Simulation summary

According to r2SCAN+rVV10, Li2Sn2S3 [C2/m] has a shear modulus of 21 GPa and a Young's modulus of 52 GPa. At the r2SCAN+rVV10 level, cubic La₃AlC [Pm-3m, No. 221] shows a shear modulus of 37 GPa and a Young's modulus of 93 GPa. At the r2SCAN+rVV10 level, tetragonal Pd₂SeS [P4₂, No. 77] shows a magnetic moment of 0.00 μB per atom. At the r2SCAN+rVV10 level, the (001) surface plane of tetragonal cadmium indium selenide [P-42m, No. 111] shows a surface energy of 0.54 J/m².